Computed values

[r2SCAN+rVV10] H-terminated Si(100)-(2×1) (one H per dimer atom), etch step (*Si)2(*SiH)Si(OH) + HF(g) → (*Si)(*SiH)SiF(OH) + *SiH (HF breaking the Si-Si back bond), supercell cross-section 1.18 nm² (remark: its k-points omit Γ, so the gap may be too wide): calculated electronic band gap of the thin slab prior to the step, with surface states included = 1.66 eV, calculated thin-slab band gap including surface states at the transition state = 1.60 eV, calculated electronic gap of the thin slab model with surface-bound products, counting surface states = 1.78 eV
[HSE06-D3(BJ)//r2SCAN+rVV10] amorphous Al2O3 with 7.2 F per nm², etch step HF(g) → F (on 1 Al) + H (on 1 O) (HF splitting its H-F bond, starting over Al and O), 1.11 nm² cell (remark: one patch of a glass that a learned potential made; the product has a lower form; the surface is metastable, as it has a lower form): calculated electronic gap of the thin slab model with surface-bound products, counting surface states = 5.68 eV
[r2SCAN+rVV10] H-Ge(110) surface with each top Ge atom singly terminated, etch step (*Ge)(*GeH)2GeCl + HCl(g) → (*Ge)(*GeH)GeCl2 + *GeH2 (HCl breaking the Ge-Ge chain bond), supercell cross-section 1.36 nm² (remark: its k-points omit Γ, so the gap may be too wide): calculated electronic band gap of the thin slab prior to the step, with surface states included = 2.13 eV, calculated HOMO–LUMO gap of the thin slab after the step (including surface states, any gaseous product removed) = 1.73 eV
[r2SCAN+rVV10] monolayer MoS2, with one top S in 16 missing, etch step SOCl2(g) → Cl (on 3 Mo) + SOCl (near the surface, with no covalent bond to it) (SOCl2 breaking its S-Cl bond), supercell cross-section 1.40 nm² (remark: its k-points omit Γ, so the gap may be too wide): calculated electronic band gap of the thin slab prior to the step, with surface states included = 1.22 eV, calculated thin-slab band gap including surface states at the transition state = 0.97 eV
[HSE06-D3(BJ)//r2SCAN+rVV10] AlN(0001) with 0.75 ML NH2 and 0.25 ML NH3 on the top-layer Al sites, etch step *Al + *NH2 + HI(g) → *Al-I + NH3(g) (HI turning NH2 into NH3), supercell cross-section 1.00 nm² (remark: one edge is a state of the slab's back; the polar slab has an unscreened field; the saddle covers only a later part of the step; the saddle may be that of another motion): calculated thin-slab band gap including surface states at the transition state = 2.36 eV
[HSE06-D3(BJ)//r2SCAN+rVV10] amorphous Si2N2O with 1.7 × 10¹⁴ NH2/cm², 3.4 × 10¹⁴ OH/cm² and 3.4 × 10¹⁴ NH/cm², etch step (*NH)2(*O)SiF + HF(g) + H2O(g) → (*NH)2SiF2 + *OH + H2O(g) (HF breaking the Si-O back bond, with H2O as the proton's relay), Si center with initial d(Si–F) = 1.59 Å, d(Si–O) = 1.64 Å and d(Si–N) = 1.69, 1.71 Å, breaking the 1.64 Å bond, cell area 1.18 nm² (remark: one patch of a glass that a learned potential made; one site of one small amorphous model; the surface is metastable, as it has a lower form): calculated electronic band gap of the thin slab prior to the step, with surface states included = 5.19 eV, vacuum-aligned HOMO level of the starting slab = -6.20 eV, E_LUMO − E_vac of the slab before reaction = -1.01 eV, calculated thin-slab band gap including surface states at the transition state = 4.94 eV
[HSE06-D3(BJ)//r2SCAN+rVV10] (2×1) Si0.5Ge0.5(100) with one hydrogen atom chemisorbed on each atom of the surface dimers, etch step (*Si)SiH3 + H(g) → *Si• + SiH4(g) (H• breaking the last Si-Si back bond; once the site has reacted with 2 H2), at a site with one Si that starts bonded to H at 1.48, H at 1.49, H at 1.49 and Si at 2.35 Å, whose 2.35 Å bond breaks, 1.22 nm² cell (remark: its k-points omit Γ, so the gap may be too wide; may include the relief of strain in an etched pit; one random arrangement of the alloy): calculated HOMO–LUMO gap of the thin slab after the step (including surface states, any gaseous product removed) = 1.17 eV, highest occupied energy level of the slab relative to vacuum after the reaction step and removal of any gaseous product = -4.92 eV, E_LUMO of the reacted slab (E_vac = 0, any gas product removed) = -3.75 eV
[HSE06-D3(BJ)//r2SCAN+rVV10] hydroxylated (101) face of α-cristobalite (SiO2) bearing 4.9 Q³ silanols per nm², etch step (*O)3Si(CF3) + HF(g) → (*O)2SiF(CF3) + *OH (HF breaking the Si-O back bond), supercell cross-section 1.63 nm²: calculated electronic band gap of the thin slab prior to the step, with surface states included = 7.87 eV, vacuum-aligned HOMO level of the starting slab = -9.34 eV, E_LUMO − E_vac of the slab before reaction = -1.47 eV, calculated thin-slab band gap including surface states at the transition state = 7.81 eV, calculated electronic gap of the thin slab model with surface-bound products, counting surface states = 7.85 eV
[HSE06-D3(BJ)//r2SCAN+rVV10] (0001) face of beta-Si3N4 carrying 6.0 NH2 and 6.0 NH groups per square nanometer, etch step (*N)2(*NH)ZrF + HF(g) → (*N)2ZrF2···*NH2 (HF adding across the Zr-N back bond (to *NH); Zr in place of the reacting Si atom; the site also has a dative bond to *NH), supercell cross-section 1.50 nm²: calculated electronic band gap of the thin slab prior to the step, with surface states included = 4.34 eV, vacuum-aligned HOMO level of the starting slab = -5.15 eV, E_LUMO − E_vac of the slab before reaction = -0.80 eV, calculated thin-slab band gap including surface states at the transition state = 4.38 eV, calculated electronic gap of the thin slab model with surface-bound products, counting surface states = 4.49 eV
[HSE06-D3(BJ)//r2SCAN+rVV10] bare GaAs(110) slab, etch step HBr(g) → Br (on 1 Ga) + H (on 1 As) (HBr splitting its H-Br bond, starting over Ga and As), supercell cross-section 1.35 nm² (remark: its k-points omit Γ, so the gap may be too wide): calculated electronic band gap of the thin slab prior to the step, with surface states included = 2.02 eV, vacuum-aligned HOMO level of the starting slab = -5.70 eV, E_LUMO − E_vac of the slab before reaction = -3.68 eV, calculated electronic gap of the thin slab model with surface-bound products, counting surface states = 2.02 eV
[HSE06-D3(BJ)//r2SCAN+rVV10] 4H-SiC(0001) with all surface Si atoms passivated by one OH each, etch step (*C)3Si(OH) + HBr(g) → (*C)3SiBr + H2O(g) (HBr replacing OH), supercell cross-section 0.98 nm² (remark: on the hexagonally stacked one of this polytype's two terraces): calculated electronic band gap of the thin slab prior to the step, with surface states included = 3.38 eV, vacuum-aligned HOMO level of the starting slab = -6.29 eV, E_LUMO − E_vac of the slab before reaction = -2.91 eV, calculated HOMO–LUMO gap of the thin slab after the step (including surface states, any gaseous product removed) = 3.37 eV, highest occupied energy level of the slab relative to vacuum after the reaction step and removal of any gaseous product = -6.46 eV, E_LUMO of the reacted slab (E_vac = 0, any gas product removed) = -3.09 eV
[HSE06-D3(BJ)//r2SCAN+rVV10] hydrogen-terminated Si(001)-2×1 surface with an in-plane strain of −3.0%, neutral Sb atom on Si's site, slab area 2.22 nm² per cell (remark: a state is metallic, and so sensitive to the k-mesh; its electronic state is in doubt; its k-points omit Γ, so the gap may be too wide): calculated gap of the thin slab with its surface states (with Sb in the sixth atomic layer) = 0.05 eV, calculated gap of the thin slab with its surface states (with Sb in the ninth atomic layer) = 0.05 eV
[HSE06-D3(BJ)//r2SCAN+rVV10] clean InP(110) slab, reaction Sb (adatom) + P (top layer) → Sb (top layer) + P (adatom) (incorporation of an adatom), slab area 1.47 nm² per cell (remark: includes a rearrangement of the surface; its k-points omit Γ, so the gap may be too wide): calculated gap of the thin slab with its surface states (with Sb in the top layer, and the P atom that it displaced as an adatom nearby) = 1.39 eV, highest occupied level of the slab (with Sb in the top layer, and the P atom that it displaced as an adatom nearby, relative to vacuum) = -5.56 eV, lowest unoccupied level of the slab (with Sb in the top layer, and the P atom that it displaced as an adatom nearby, relative to vacuum) = -4.17 eV
[r2SCAN+rVV10] clean GaN(11-20) slab, reaction AlCH3(g) → AlCH3* (adsorption of a growth species), slab area 1.14 nm² per cell (remark: its k-points omit Γ, so the gap may be too wide): calculated gap of the thin slab with its surface states (before adsorption) = 3.08 eV, calculated gap of the thin slab with its surface states (with the molecule adsorbed) = 2.53 eV
[HSE06-D3(BJ)//r2SCAN+rVV10] hydroxylated monoclinic HfO2(001), with 7.6 bridging OH per nm², reaction O-H* + GaMe3 → O-GaMe2* + CH4 (first ligand exchange), slab area 1.06 nm² per cell: calculated thin-slab band gap with surface states for the starting surface = 5.94 eV, vacuum-referenced highest occupied level of the unreacted slab = -7.85 eV, vacuum-referenced LUMO level of the slab prior to the reaction = -1.92 eV, calculated band gap of the thin slab at the transition state (surface states included) = 5.30 eV, calculated HOMO–LUMO gap of the thin slab after reaction (including surface states, any gaseous by-product removed) = 5.49 eV, highest occupied level of the slab relative to the vacuum level after the reaction and removal of any gaseous product = -7.14 eV
[HSE06-D3(BJ)//r2SCAN+rVV10] bare β-Ga2O3(010), etch step HF(g) → F (on 1 Ga) + H (on 1 O) (HF splitting its H-F bond, starting over Ga and O), 1.37 nm² cell (remark: the surface is metastable, as it has a lower form): calculated electronic band gap of the thin slab prior to the step, with surface states included = 3.05 eV, vacuum-aligned HOMO level of the starting slab = -7.21 eV, E_LUMO − E_vac of the slab before reaction = -4.16 eV, calculated electronic gap of the thin slab model with surface-bound products, counting surface states = 3.09 eV
[r2SCAN+rVV10] a-Ta2O5 at a surface coverage of 4.7 OH/nm², reaction O-H* + HfCl4 → O-HfCl3* + HCl (first ligand exchange), slab area 1.27 nm² per cell (remark: one patch of a glass that a learned potential made): calculated thin-slab band gap with surface states for the starting surface = 3.73 eV, calculated band gap of the thin slab at the transition state (surface states included) = 3.30 eV